formula & symmetry & case & functional & remark & result \\
\hline
4H-silicon carbide & - & Ti-on-Si substitution complexed with a C vacancy, 4H polytype, charge +2, on the C site with 4 Si at 1.88 to 1.90 Å and the Si site with 4 C at 1.88 to 1.89 Å, atom: Si with 3 C at 1.84 to 1.86 Å, 2.0 Å from the defect & DFT-r2SCAN & the vacancy's electrons may be shared out unevenly & ground-state Bader charge of Si 2.14 e; Bader charge difference Δq of Si (defective minus pristine crystal) -0.59 e \\
α-cristobalite SiO2(101) slab terminated by 4.9 single Si–OH groups per nm² of surface & - & etch step (*NH)Si(CH3)3 + HF(g) + H2O(g) → *NH2 + H2O(g) + SiF(CH3)3(g) (HF breaking the last Si-N back bond, with H2O as the proton's relay), cell area 1.63 nm² & rev-vdW-DF2//r2SCAN+rVV10 & not checked against measurements; a proton is already shared or passed in the adsorbed state & ΔE_ads of the co-adsorbed reactant pair (negative if favorable) -1.52 eV \\
ordered GeSe0.75S0.25 & P-1 & Sn-on-Se substitution, ordered alloy, Wyckoff site 2i with 3 Ge neighbors at an average distance of 2.57 Å, chemical potentials of the pure elements & rev-vdW-DF2 with HSE06 band edges & not checked against measurements & E_form (EF at midgap) 2.00 eV; q minimizing the formation energy E_f(q) at EF = Eg/2 above the VBM 0.00 e \\
orthorhombic lead zirconate & - & Ca-on-Pb substitution, 4h Wyckoff site, 8 O neighbours, mean distance 2.73 Å & DFT-HSE06 & a charge may not be stable; the host's gap is unsure; the carriers may be the host's own & (0/−2) transition level below the conduction band 0.18 eV \\
ordered Mg0.25Zn0.75Se & P-43m & Cu interstitial, chemically ordered alloy & r2SCAN with HSE06 band edges + a hydrogenic model with r2SCAN's band mass & a lower state may be missing; less sure for a partly filled d or f shell; the host's gap may be too narrow & (+1/0) donor level above the valence band 2.61 eV; (+1/0) donor level below the conduction band 0.03 eV \\
H loss from Si3H8* to give SiH3SiHSiH3* and H* on the Si-terminated (210) facet of HfSi (axis convention b < c < a) & - & - & harmonic transition-state theory on r2SCAN+rVV10//rev-vdW-DF2 & the same calculation in rev-vdW-DF2 missed its lab check on barriers; the barrier may be too low, as DFT didn't follow the whole path & log10 of the reverse rate constant in s⁻¹ at 300 °C, per site at unit coverages 6.3; log10 of the reactive sticking probability at 300 °C 0.0 \\
[Cr(C10H12N2O8)]⁻ anion in water & - & distorted octahedral, quartet, ligand bound by 2 amine N and 4 carboxyl O; ligand, in any protonation state: ethylenediaminetetraacetate & B3LYP-D4/C-PCM with no outer waters & - & highest harmonic vibrational frequency 3148 1/cm \\
(-111) surface of monoclinic HfO2, originally clean, then Cl-substituted (O replaced by 2 Cl, 0.8 per nm²) & - & recoil ejection of HfCl from the surface, whole HfCl group kicked away from the surface along its normal, ligands shared with neighbours included, 6 Hf-O and 1 Cl-Hf surface bonds, Hf 2.45 Å below the topmost atom, 1.31 nm² slab cell at 0 K & DFT-r2SCAN & not checked against measurements & neutral HfCl removal energy at frozen geometry 21.70 eV \\
amorphous gallium zinc oxide with an atomic Ga:Zn ratio of 1:5 & - & O atom (bonded to 1 Ga and 3 Zn at 1.88 to 2.15 Å), defect-free quenched configuration #7 & LAK on r2SCAN geometries & such values missed their lab check; a learned potential made the glass & C_Q(¹⁷O) -1.87 MHz \\
Si (silicon) & - & Ga substitutional complexed with a Te substitutional, charge 0, spin 1/2, about C3v symmetry, nucleus: Si with 4 Si at 2.35 to 2.36 Å, 3.65 Å from the atom with the most spin, mean of 6 alike & DFT-HSE06 & the cell is far too small for this state; sensitive to the k-mesh; the isotropic part lacks core polarization & isotropic HFCC of ²⁹Si -10.3 MHz; ²⁹Si dipolar hyperfine coupling T (A∥ = a_iso + 2T) -0.47 MHz \\
amorphous indium gallium oxide with an atomic In:Ga ratio of 1:2 & - & O atom (bonded to 2 In and 2 Ga; to 2 In and 1 Ga without the defect; 2.48 Å from the defect) at an O vacancy holding one H (charge -1; as H on metal; the missing O was bonded to 3 Ga; nearest metals Ga at 1.9 Å, Ga at 2.1 Å, Ga at 2.4 Å, Ga at 2.7 Å and Ga at 3.4 Å) & DFT-r2SCAN & such values missed their lab check; a learned potential made the glass; it may ionize in a larger cell; metals trap two of the electrons, and in HSE06 such forms are almost never as stable as charge +1 & C_Q(¹⁷O) -3.97 MHz; EFG tensor asymmetry 0.84 \\
adsorbed SiH2Cl on the silicon-terminated (10-12) surface of NbSi2 already bearing 7.8 CH3O per square nanometer & - & supercell area of 1.53 nm² & r2SCAN+rVV10//rev-vdW-DF2 & the same calculation in rev-vdW-DF2 missed its lab check on clean surfaces; the surface itself rearranges & ΔE_form with SiH4, HCl and H2 gases as the energy reference -0.94 eV; change in adsorption energy relative to the clean surface (positive = weaker binding) 0.91 eV \\